hybrid DFT (HSE06) gives ZnCd2MgSe4 (Amm2) a theoretical direct band gap of 2.081 eV.